Computed values

| crystal | space group | functional | calculated E_gap [eV] |
|---|---|---|---|
| Li3Ba2SrP3 | R32 | WC | 0.72 |